First-principles data

## monoclinic ZrO2 [P21/c], Cl on O's site next to N on O's site, charge +1, spin 1/2, on the O site with 3 Zr at a mean 2.09 Å and the O site with 3 Zr at a mean 2.09 Å, about C1 symmetry, nucleus: Zr with 5 O at 2.04 to 2.24 Å, 1 N at 2.16 Å and 1 Cl at 2.63 Å, 2.16 Å from the atom with the most spin
DD-PBE0 on HSE06 geometries results
remark: this charge is never the stable one; the sign means little, as η is near 1
quadrupole coupling eQVzz/h of ⁹¹Zr: -37.2 MHz

## wurtzite AlN [P63mc], Ca on Al's site next to a vacancy of N, charge +1, spin 1/2, about Cs symmetry, nucleus: Al with 4 N at 1.87 to 1.93 Å, 2.97 Å from the atom with the most spin, mean of 2 alike
PBEsol on HSE06 geometries results
remark: the sign means little, as η is near 1
quadrupole coupling eQVzz/h of ²⁷Al: 3.41 MHz

## (100) facet of HfF₄, ligand transfer F* + TiCl4 → Cl* + TiFCl3, which hands Cl to a top Hf atom (originally bonded to 6 F; already with 1 Cl in place of as many F), 1.52 nm² cell
rev-vdW-DF2//r²SCAN+rVV10 results
remark: not checked against measurements
energy of the most strongly bound state found (relative to the separated reactants): -0.48 eV
reaction energy (from the most strongly bound state found to the separated products): 0.76 eV

## fluorinated (101̄0)-oriented wurtzite ZnO, fluorine areal density 11.9×10¹⁴ cm⁻², ligand transfer F* + AlF(CH3)2 → CH3* + AlF2(CH3), which hands CH3 to a top Zn atom (originally bonded to 4 F and 1 O), 1.34 nm² cell
transition-state theory on RPBE//r²SCAN+rVV10 results
remark: r2SCAN+rVV10 missed its lab check on barriers; a higher saddle may lie on the way; the surface is metastable, as it has a lower form
log10 of the rate constant of crossing the barrier in s⁻¹ (from the adsorbed state, 150 °C): 1.7
log10 of the rate constant of crossing the barrier in s⁻¹ (from the adsorbed state, 250 °C): 3.7
log10 of the rate constant of crossing the barrier in s⁻¹ (from the adsorbed state, 350 °C): 5.1

## an N dangling bond (backed by two Si) with Se in place of the N near the interface of Si3N4 on the polar faces of Al0.25Ga0.75N, 3.3 Å into the amorphous Si3N4 from interface 1, the metal face, (0001), of Al0.25Ga0.75N against Si3N4
hybrid DFT (HSE06) results
remark: one site in one model; this method missed its lab check
isotropic N-14 hyperfine coupling of the atom with the most spin (charge state +1): 16.4 MHz

## vacuum-separated ZrO₂ (010) slab containing 6 cation planes and constructed from the non-centrosymmetric orthorhombic structure (space group Pca2_1), polar axis c, 2×1 cell, bare, doped with 1 Ti for Zr per 54 Å² cell, dopants in the middle layers
LDA on r²SCAN+rVV10 geometries results
remark: not checked against measurements
solution energy (taking up rutile TiO2 and giving off monoclinic ZrO2): 0.176 eV per Ti
magnitude of the change on doping in the vacuum-level step: 0.19 eV

## amorphous In-Ga-Zn oxide (In:Ga:Zn = 1:3:6), O atom (bonded to 1 In, 1 Ga and 1 Zn; 3.06 Å from the defect) at an O vacancy holding one H (charge +1; as H on metal; the missing O was bonded to 1 Ga and 3 Zn; nearest metals Zn at 1.7 Å, Zn at 2.1 Å, Ga at 2.7 Å, Zn at 2.7 Å and Ga at 3.5 Å)
LAK on r²SCAN geometries results
remark: such values missed their lab check; a learned potential made the glass
quadrupole coupling C_Q of ¹⁷O: 4.14 MHz

## interstitial H near the interface of amorphous HfO2 on monolayer WS2, 5.6 Å into the amorphous HfO2 from interface 2, bonded to 1 O at charge +1, bonded to 3 Hf at charge -1
HSE06+D3(BJ) results
remark: one site in one model; one charge is only metastable; the H stays a proton, with its electrons on the stack's own atoms; its depth differs with its charge; this method missed its lab check
transition level above valence band of monolayer WS2 (+1/0): 4.53 eV
transition level below conduction band of monolayer WS2 (+1/0): -2.46 eV
transition level above valence band of amorphous HfO2 (+1/0): 5.84 eV
transition level below conduction band of amorphous HfO2 (+1/0): -0.29 eV

## clean Si(001)-2×1, band of the bend of GeH bonded to three Si (2 modes per cell) at the reacting site after the step SiH4(g) → SiH3* + H* (at neighbouring atoms of two dimers in one row (bare Ge and bare Ge)), 2.4 nm² cell
r²SCAN+rVV10 results
remark: not checked against measurements; the product may have lower forms
infrared intensity (per cell, field normal to the surface): 0.0 km/mol

## CuAu-I ordered InGaAs2 [P-4m2], Sn on In's site next to Zn on Ga's site, In and Ga in alternate (001) planes (the real alloy is mostly random), charge 0, atom: As with 1 Ga at 2.48 Å, 1 Zn at 2.51 Å, 1 Sn at 2.60 Å and 1 In at 2.63 Å, 2.5 Å from the defect
PBEsol ΔSCF on r²SCAN geometries results
remark: such values missed their lab check; one k-point can split like atoms by about 0.3 eV
core-level As 3d binding-energy shift (relative to the perfect crystal): 0.08 eV

## c-BN, Zn-on-B substitution, charge 0, spin 1/2, about C3v symmetry, nucleus: N with 4 B at 1.55 to 1.57 Å, 5.36 Å from the atom with the most spin, mean of 3 alike
PBEsol on HSE06 geometries results
isotropic ¹⁴N hyperfine coupling a: 1.03 MHz
axial ¹⁴N hyperfine coupling b (A∥ = a + 2b): 0.93 MHz
quadrupole coupling eQVzz/h of ¹⁴N: -0.27 MHz
net spin on the atom (in its Voronoi cell): 0.014 electrons

## ordered Sc₀.₁₂₅Al₀.₈₇₅N [No. 8], Pd interstitial, an ordered alloy
hybrid DFT (HSE06) results
remark: a lower state may be missing; a charge may not be stable; a further charge may be stable; this method missed its lab check
lowest stable charge: -2 e

## hydroxylated alpha-Al₂O₃ (0001) carrying 15.3 × 10¹⁴ bridging OH/cm², loss peak (mostly the O-H stretch of OH bonded to two Al; the lower in wavenumber of 2 such) in the infrared difference spectrum (after less before, reacting groups only, field normal to the surface, 20 cm-1 line width) of the step O-H* + Ru(EtCp)2 → O-Ru(EtCp)* + EtCpH, 1.4 nm² cell
r²SCAN+rVV10 results
remark: not checked against measurements; the product may have lower forms
infrared intensity lost (per cell, as that of one line of the same height): 1.2 km/mol

## monoclinic HfO2 [P21/c], Ba on Hf's site next to Ta on Hf's site, charge 0, spin 1/2, about C1 symmetry, nucleus: Hf with 7 O at 1.97 to 2.45 Å, 2.27 Å from the atom with the most spin
r²SCAN on HSE06 geometries results
remark: this charge is never the stable one; the isotropic part lacks core polarization
isotropic ¹⁷⁷Hf hyperfine coupling a: -19.8 MHz
axial ¹⁷⁷Hf hyperfine coupling b (A∥ = a + 2b): -0.54 MHz

## Hf₀.₅Zr₀.₅O₂, polar orthorhombic phase (Pca21), clamped to the polar phase's (011) plane at +3% biaxial strain, in its own lowest orientation, one quasi-random Hf16Zr16O64 cell
DFT-PBEsol results
remark: not checked against measurements
shortest edge of the pseudocubic cell: 5.046 Å
middle edge of the pseudocubic cell: 5.086 Å
longest edge of the pseudocubic cell: 5.400 Å

## fluorinated m-HfO₂(1̄11) with 18.3 F/nm², reaction Hf(HCOO)3* + F* → Hf vacancy + HfF(HCOO)3(g) at a top Hf atom (originally bonded to 6 F; already out on the surface, 6.3 Å from its lattice site), in a rebuilt form of the surface, 1.31 nm² cell
HSE06-D3(BJ)//r²SCAN+rVV10 results
remark: not checked against measurements; includes a rearrangement of the surface; the surface has many rebuilt forms, and lower ones may exist; the surface is metastable, as it has a lower form
desorption energy of the etch product: 3.56 eV